First-principles data

anti-Ruddlesden-Popper Ca4Sb2O (I4/mmm) / vdW-DF / calculated maximum bandgap in the neighbourhood of the Fermi energy 1.112 eV / calculated E_LUMO − E_HOMO 1.112 eV
γ-LiAlO2(001), thickness t = 9.4 Å / PBEsol+D3(BJ) / IP 6.33 eV
Bi2Te2S (R-3m), 2D form, layer count 2 / PBE+D3(BJ) / energy of cleavage 0.43 J m-2
GaB6As (C2), neutral oxygen interstitial defect (O_i), vs. pure elements, 32 atoms/cell / PBE+D3(BJ) (remark: doubtful: it includes the strain energy of another functional's geometry) / defect formation enthalpy ΔHf -1.12 eV
Al2Cu intermetallic (Cmcm), (010) face, thickness t = 11.7 Å / PET-OMat-S (machine-learned potential) / γ_surf 1.09 J m-2
GeBi3SbTe7 (P3m1), neutral antimony self-interstitial (Sb_i), vs. pure elements, 36 atoms/cell / rVV10 (remark: doubtful) / defect formation enthalpy ΔHf 2.51 eV
pyrochlore Cd2Ta2O7, bismuth incorporated on the cadmium sublattice (BiCd), sublattice concentration 1/8 / GGA-PBE (remark: doubtful: it includes the strain energy of another functional's geometry) / substitution energy 0.72 eV
Hg2GeO4 (Fddd), 2D form, 1 ML / PBE+D3(BJ) / E_vac − E_CBM 4.23 eV
ordered MgS0.5Se0.5 (P-4m2) / GGA-PBEsol / a-axis length 4.098 angstrom / length of lattice vector c 5.783 angstrom / ρ 2.730 g cm⁻³ / average nearest-neighbor distance ⟨dNN⟩ 2.486 angstrom / average distance from S to its 4 nearest neighbors 2.464 angstrom
MoFe2B4 (molybdenum iron boride) (Immm), (001) face, thickness t = 18.8 Å / optB86b-vdW / electronic DOS in a window of about ±0.2 eV centered on the Fermi energy 0.525 states/eV per atom / spin polarisation in the vicinity of the Fermi level -52.82 % / max. atomic spin moment ms 1.621 μB
ferroelectric LiTaO3(11-20), thickness t = 10.3 Å / GGA-PBEsol / E_vac − E_CBM 3.42 eV
Mg5ZnO6 (magnesium zinc oxide) (P-6m2) / HSE06@PBE / calculated maximum bandgap in the neighbourhood of the Fermi energy 4.475 eV / calculated E_LUMO − E_HOMO 4.475 eV
Pb2ZrSnO6 (P4mm) / LDA / mean atomic volume 13.7 Å³/atom
AlGaO3 (aluminum gallium oxide) (R3c), (11-20) face, thickness t = 4.9 Å / GGA-PBEsol / average nearest-neighbor distance ⟨dNN⟩ 1.835 angstrom / distance between the top and bottom atomic planes of the slab 4.261 angstrom / shortest interatomic contact 1.758 angstrom
ZrPt3SeS7, 2D form / GGA-PBE (remark: doubtful) / E_vac − E_CBM 5.25 eV
ordered In0.5Ga0.5S0.5Se0.5 (R3m), 2D form, layer count 2 / r2SCAN+D3(BJ) / CBM effective mass 0.18 m_e